First-principles data

r²SCAN+rVV10 gives a shorted capacitor of tetragonal (P4mm) PbTiO3 (001) between Cr(001) electrodes (16 cation planes thick, ending in TiO2 below and PbO above, bcc Cr strained to fit the film, abrupt single-domain model, polarized toward the top interface, at the interface that the polarization points toward) (remark: not checked against measurements) an area-normalised count of contacts from film oxygen to electrode chromium of 6.6 per nm², a d_min(O_film–Cr_electrode) of 1.98 Å, an average O–Cr contact length (O in the film, Cr in the electrode) of 1.98 Å, an area-normalised count of contacts from film lead to electrode chromium of 33.2 per nm², a d_min(Pb_film–Cr_electrode) of 2.59 Å and an average Pb–Cr contact length (Pb in the film, Cr in the electrode) of 3.21 Å.